Formula, Space group, Functional, Calculated VBM–CBM gap [eV], expt.
rhombohedral tetraaluminium tricarbide, No. 166, CAM-B3LYP, 5.46, band gap = 3.0 eV (approximate value)